First-principles data

Crystal & System & Method & Remark & Result \\
\hline
atomic Ru adsorbed on Ru(10-11) & - & r2SCAN+rVV10//rev-vdW-DF2 & the same calculation in rev-vdW-DF2 missed its lab check & formation energy, Ru(s) reference 0.86 eV \\
CH on Mo(321) & - & optB88-vdW//rev-vdW-DF2 & the same calculation in rev-vdW-DF2 missed its lab check & formation energy referenced to gas-phase CH$_{4}$ and H$_{2}$ 0.47 eV \\
Rh(acac)2 adsorbed on Rh(211) & acac: acetylacetonate & optB88-vdW//rev-vdW-DF2 & the same calculation in rev-vdW-DF2 missed its lab check & formation energy relative to Rh(s), CH$_{4}$(g), H$_{2}$O(g) and H$_{2}$(g) 7.65 eV \\
N_O in low-density a-InGaZnO$_{4}$ (5.53 g/cm³) & at an O site originally bonded to Ga at 1.88 Å, Zn at 1.99 Å, Ga at 2.02 Å, In at 2.31 Å, Fermi level at the conduction band minimum, against ½N2 and ½O2 & DD-PBE0 & a learned potential made the glass; not checked against measurements, and a related check on crystals missed; one site in one model & defect formation energy E^f[X^q] for q = +1 5.54 eV; defect formation energy E^f[X^q] for q = -1 3.07 eV \\
surface-bound Co(PF$_{3}$) on silicon-terminated CoSi$_{2}$(111) & - & rev-vdW-DF2 & this method missed its lab check & formation energy relative to Co(s), HF(g), PH$_{3}$(g) and H$_{2}$(g) -3.41 eV \\
Co(PF$_{3}$)$_{4}$ adsorbed on the Si-precovered (12.8 nm⁻²), Co/Si-terminated (100) surface of CoSi & A = 1.56 nm² & RPBE//rev-vdW-DF2 & the same calculation in rev-vdW-DF2 missed its lab check on clean surfaces & formation energy relative to Co(s), HF(g), PH$_{3}$(g) and H$_{2}$(g) -5.44 eV \\
CF$_{3}$CO on Ir(111) & - & r2SCAN+rVV10//rev-vdW-DF2 & the same calculation in rev-vdW-DF2 missed its lab check & ΔE$_{form}$ (ref. H$_{2}$O(g), CH$_{4}$(g), HF(g), H$_{2}$(g)) 3.71 eV \\
CHC on Al/Sc-terminated Al$_{3}$Sc(111) in the presence of preadsorbed nitrogen (13.8 × 10¹⁴ atoms/cm²) & A = 1.16 nm² & optB88-vdW//rev-vdW-DF2 & the same calculation in rev-vdW-DF2 missed its lab check on clean surfaces; the surface itself rearranges; the layer rearranges into a lower form than its reference; the layer is metastable & formation energy referenced to gas-phase CH$_{4}$ and H$_{2}$ 2.93 eV; change in E$_{ads}$ with respect to the pristine surface (positive = less strongly bound) 0.07 eV \\